rev-vdW-DF2 run on elementary step SiClCH2CHCH2* + * → CH2CHCH2* + SiCl* on Si-terminated NiSi2(111) finished: transition-state C–Si bond length for the bond being broken = 2.40 Å, ν_imag of the transition state (magnitude, slab frozen) = 86 cm⁻¹, Q_ads^TS (Bader, net) = -0.47 e, zero-point vibrational energy correction to the forward reaction barrier = -0.03 eV
rev-vdW-DF2 run on SiHCH3* → CH3* + SiH* over the Si-terminated (011) facet of PtSi (b < a < c) (remark: a stray imaginary mode, so a lower structure may lie near) finished: transition-state C–Si bond length for the bond being broken = 2.15 Å, ν_imag of the transition state (magnitude, slab frozen) = 239 cm⁻¹, Q_ads^TS (Bader, net) = 0.51 e, zero-point vibrational energy correction to the forward reaction barrier = -0.05 eV
rev-vdW-DF2 run on reaction cyclo[C(CH2CH3)(Si)CHCHCHCH]* → (EtCp)* + Si* on Si-terminated CoSi2(111) finished: transition-state C–Si bond length for the bond being broken = 2.43 Å, ν_imag of the transition state (magnitude, slab frozen) = 142 cm⁻¹, Q_ads^TS (Bader, net) = 0.08 e, zero-point vibrational energy correction to the forward reaction barrier = -0.05 eV
rev-vdW-DF2 run on the reaction SiC(CH3)(NCH3)2* → Me-amd* + Si* on Ru(10-11), Me-amd: N,N'-dimethylacetamidinate finished: transition-state C–Si bond length for the bond being broken = 2.16 Å, ν_imag of the transition state (magnitude, slab frozen) = 145 cm⁻¹, Q_ads^TS (Bader, net) = -0.23 e, zero-point vibrational energy correction to the forward reaction barrier = -0.02 eV
rev-vdW-DF2 run on the reaction SiCH3* + H* → CH4* + Si* on Ni-terminated δ-Ni2Si(100) (axes b < a < c) finished: transition-state C–Si bond length for the bond being broken = 2.16 Å, C-H bond length in the transition state (forming bond) = 1.40 Å, ν_imag of the transition state (magnitude, slab frozen) = 1297 cm⁻¹, Q_ads^TS (Bader, net) = 0.48 e, zero-point vibrational energy correction to the forward reaction barrier = -0.04 eV
rev-vdW-DF2 run on SiCH3(a) + H(a) → CH4(a) + Si(a) on Ir(111) finished: transition-state C–Si bond length for the bond being broken = 2.20 Å, C-H bond length in the transition state (forming bond) = 1.35 Å, ν_imag of the transition state (magnitude, slab frozen) = 1203 cm⁻¹, Q_ads^TS (Bader, net) = 1.18 e, zero-point vibrational energy correction to the forward reaction barrier = -0.06 eV
rev-vdW-DF2 run on SiCl3CH3* → CH3* + SiCl3* on the Si-terminated (10-11) surface of hexagonal MoSi2 finished: transition-state C–Si bond length for the bond being broken = 2.50 Å, ν_imag of the transition state (magnitude, slab frozen) = 351 cm⁻¹, Q_ads^TS (Bader, net) = -0.39 e, zero-point vibrational energy correction to the forward reaction barrier = -0.07 eV
rev-vdW-DF2 run on elementary step SiICH3* + * → CH3* + SiI* on Si-terminated NbSi2(10-12) (remark: the surface itself rearranges) finished: transition-state C–Si bond length for the bond being broken = 2.25 Å, ν_imag of the transition state (magnitude, slab frozen) = 251 cm⁻¹, Q_ads^TS (Bader, net) = -0.50 e, zero-point vibrational energy correction to the forward reaction barrier = -0.03 eV
rev-vdW-DF2 run on SiHCH3(ads) → CH3(ads) + SiH(ads) on Si-terminated t-WSi2(112) (remark: the surface itself rearranges) finished: transition-state C–Si bond length for the bond being broken = 2.10 Å, ν_imag of the transition state (magnitude, slab frozen) = 151 cm⁻¹, Q_ads^TS (Bader, net) = -0.17 e, zero-point vibrational energy correction to the forward reaction barrier = -0.05 eV
rev-vdW-DF2 run on fragmentation of adsorbed SiFCH3 into CH3 and SiF adspecies on Si-terminated TiSi2(111), Strukturbericht C54 (remark: the surface itself rearranges) finished: transition-state C–Si bond length for the bond being broken = 2.25 Å, ν_imag of the transition state (magnitude, slab frozen) = 209 cm⁻¹, Q_ads^TS (Bader, net) = -0.44 e, zero-point vibrational energy correction to the forward reaction barrier = -0.03 eV
rev-vdW-DF2 run on reaction SiCl3CH3* → CH3* + SiCl3* on Ru/Si-terminated CsCl-type RuSi(110) (remark: DFT didn't follow the whole path; an earlier saddle may be higher; further bonds break past the saddle) finished: transition-state C–Si bond length for the bond being broken = 2.86 Å, ν_imag of the transition state (magnitude, slab frozen) = 78 cm⁻¹, Q_ads^TS (Bader, net) = -0.39 e, zero-point vibrational energy correction to the forward reaction barrier = -0.05 eV
rev-vdW-DF2 run on SiH2CH3(ads) → CH3(ads) + SiH2(ads) on Cu(111) finished: transition-state C–Si bond length for the bond being broken = 2.79 Å, ν_imag of the transition state (magnitude, slab frozen) = 130 cm⁻¹, Q_ads^TS (Bader, net) = -0.06 e, zero-point vibrational energy correction to the forward reaction barrier = -0.06 eV
rev-vdW-DF2 run on SiC* → C* + Si* on Mo(321) finished: transition-state C–Si bond length for the bond being broken = 3.76 Å, ν_imag of the transition state (magnitude, slab frozen) = 88 cm⁻¹, Q_ads^TS (Bader, net) = -1.44 e, zero-point vibrational energy correction to the forward reaction barrier = -0.02 eV
rev-vdW-DF2 run on formation of adsorbed EtCp and SiI from adsorbed cyclo[C(CH2CH3)(SiI)CHCHCHCH] on silicon-terminated IrSi(011) (axis convention b < a < c) finished: transition-state C–Si bond length for the bond being broken = 2.95 Å, ν_imag of the transition state (magnitude, slab frozen) = 53 cm⁻¹, Q_ads^TS (Bader, net) = -0.79 e, zero-point vibrational energy correction to the forward reaction barrier = -0.05 eV
rev-vdW-DF2 run on EtCp–SiCl3 bond scission in adsorbed cyclo[C(CH2CH3)(SiCl3)CHCHCHCH] on Ni/Si-terminated NiSi(111) (both fragments adsorbed) (remark: a lower path, on which other bonds change too, may exist) finished: transition-state C–Si bond length for the bond being broken = 3.15 Å, ν_imag of the transition state (magnitude, slab frozen) = 85 cm⁻¹, Q_ads^TS (Bader, net) = -1.21 e, zero-point vibrational energy correction to the forward reaction barrier = -0.06 eV
rev-vdW-DF2 run on the reaction SiBr2CH3* → CH3* + SiBr2* on Si-terminated TiSi(210) (axes b < c < a) finished: transition-state C–Si bond length for the bond being broken = 3.04 Å, ν_imag of the transition state (magnitude, slab frozen) = 90 cm⁻¹, Q_ads^TS (Bader, net) = -0.82 e, zero-point vibrational energy correction to the forward reaction barrier = -0.07 eV